Crystal	Space group	Functional	Result
KCu(HSeO3)2Br	P2/c	r2SCAN+U	mean atomic volume 15 Å^3/atom
SrSn3Br8	R-3m	r2SCAN+rVV10 shifted to the HSE06 gap	direct-transition absorption onset at α = 1 × 10⁴ cm⁻¹ 3.23 eV; calculated absorption onset energy minus bandgap 0.31 eV; direct-transition absorption onset at α = 10 × 10⁴ cm⁻¹ 3.64 eV; direct contribution to the absorption coefficient at 589 nm 0.00 per μm; theoretical maximum power conversion efficiency of a 0.5 μm thick solar cell from direct absorption 2.3 %